When C₂₂H₁₈Cl₄O₄ (C2/m) is calculated with r2SCAN+rVV10 shifted to the HSE06 gap, the real part of the refractive index for E ∥ b at 589 nm is 1.04, the RI at 589 nm (10° from the c axis) is 1.97 and the refractive index at 589 nm nearly parallel to a* is 3.92. When HfNF (R3̄m) is calculated with r2SCAN shifted to the HSE06 gap, the real part of the refractive index at 589 nm with the electric field perpendicular to c is 2.35 and the refractive index nc at 589 nm is 2.23. When RbLaSiTe₄ (P2₁/m) is calculated with r2SCAN+rVV10 shifted to the HSE06 gap, the RI at 589 nm (30° from the c axis) is 2.73, the n (λ = 589 nm, E at 12° to a) is 3.01 and the real part of the refractive index for E ∥ b at 589 nm is 3.10. We ran r2SCAN+rVV10 shifted to the HSE06 gap on Rb₂ZnAsH (P2₁/m) and found that its RI at 589 nm (3° from the c axis) is 2.31, its refractive index at 589 nm nearly parallel to a* is 2.46 and its real part of the refractive index for E ∥ b at 589 nm is 3.16. When ZnFeSnO₄ (P4₁22) is calculated with r2SCAN+U shifted to the HSE06 gap, the real part of the refractive index at 589 nm with the electric field perpendicular to c is 2.07 and the refractive index nc at 589 nm is 2.06. When RbLiZrSe3 (P21/m) is calculated with r2SCAN+rVV10 shifted to the HSE06 gap, the n (λ = 589 nm, E at 21° to a) is 2.59, the RI at 589 nm (41° from the c axis) is 2.88 and the real part of the refractive index for E ∥ b at 589 nm is 3.55. When AcNpO5 (Immm) is calculated with r2SCAN shifted to the HSE06 gap, the na(589 nm) is 2.15, the real part of the refractive index for E ∥ b at 589 nm is 2.11 and the refractive index nc at 589 nm is 2.10. We ran r2SCAN+U shifted to the HSE06 gap on HoMn2O5 (Pbam) and found that its na(589 nm) is 2.25, its real part of the refractive index for E ∥ b at 589 nm is 2.39 and its refractive index nc at 589 nm is 2.43. We ran r2SCAN+rVV10 shifted to the HSE06 gap on C₅H₇N₂O₃PZn (P2₁/c) and found that its RI at 589 nm (34° from the c axis) is 1.65, its real part of the refractive index for E ∥ b at 589 nm is 1.76 and its n (λ = 589 nm, E at 56° to a) is 1.95. When Ca₂N₂At (C2/c) is calculated with r2SCAN shifted to the HSE06 gap, the real part of the refractive index for E ∥ b at 589 nm is 2.30, the RI at 589 nm (16° from the c axis) is 2.15 and the n (λ = 589 nm, E at 27° to a) is 2.30. When CaPaWO₆ (P3̄1c) is calculated with r2SCAN shifted to the HSE06 gap, the real part of the refractive index at 589 nm with the electric field perpendicular to c is 2.65 and the refractive index nc at 589 nm is 1.86. We ran r2SCAN+U shifted to the HSE06 gap on Na₃Tl₂NiO₆ (C2/m) and found that its n(589 nm) nearly ⊥ ab is 2.16, its index of refraction at 4° to the b-axis for a wavelength of 589 nm is 2.37 and its n (λ = 589 nm, E at 11° to a) is 2.63.